First-principles data

Formula; Symmetry; System; Theory; Remark; Result
CoIn2(101) surface; I4/mcm, no. 140; thickness t = 6.3 Å; TASK; -; "density of states within about 0.2 eV of the Fermi level 0.526 states/eV per atom; spin polarisation near the Fermi level -21.30 %"
Ti3Ru4Al; I4/mmm, no. 139; -; SOGGA; -; density of states within about 0.2 eV of the Fermi level 0.407 states/eV per atom
BaSrGe3(001) surface; Cmcm, no. 63; thickness t = 4.2 Å; r2SCAN meta-GGA; -; density of states within about 0.2 eV of the Fermi level 0.575 states/eV per atom
ScV4Ru5(110) surface; P4/mmm, no. 123; thickness t = 8.5 Å; r2SCAN meta-GGA; -; density of states within about 0.2 eV of the Fermi level 0.777 states/eV per atom
Pd2Te3; R-3; -; r²SCAN+D3(BJ)+SOC; -; density of states within about 0.2 eV of the Fermi level 0.549 states/eV per atom
W2Al5; P4/mbm; (100) surface, 18.2 Å film; DFT (PBEsol); -; density of states within about 0.2 eV of the Fermi level 0.502 states/eV per atom
Mn2Al(101) surface; I4/mmm, no. 139; thickness t = 10.5 Å; HSE06 hybrid DFT; doubtful; density of states within about 0.2 eV of the Fermi level 0.432 states/eV per atom
HfTiCu; P4/nmm; (110) surface, 4.3 Å film; DFT-LDA; -; density of states within about 0.2 eV of the Fermi level 1.643 states/eV per atom
PtAg5(110) surface; P4/mmm, no. 123; thickness t = 8.0 Å; DFT (PBEsol); -; density of states within about 0.2 eV of the Fermi level 0.369 states/eV per atom
ZrTi2Ni9(0001) surface; R-3m, no. 166; thickness t = 6.2 Å; DFT (PBEsol); -; density of states within about 0.2 eV of the Fermi level 0.961 states/eV per atom
Pd4NiIn5(101) surface; P4/mmm, no. 123; thickness t = 12.6 Å; DFT (PBEsol); -; density of states within about 0.2 eV of the Fermi level 0.415 states/eV per atom
LaRhP; I4_1md, no. 109; -; DFT (PBEsol); -; density of states within about 0.2 eV of the Fermi level 0.556 states/eV per atom